DFT results

* the gas-phase reaction PbCl → Pb + Cl: a collision-limit estimate on r2SCAN-D4//PBE0-D3(BJ) (remark: not checked against measurements; spin-orbit coupling is treated only roughly) upper-bound log10 k(p→∞) at 200 °C, with k in s⁻¹ -20.9, upper-bound log10 k(p→∞) at 300 °C, with k in s⁻¹ -14.8, upper-bound log10 k(p→∞) at 400 °C, with k in s⁻¹ -10.5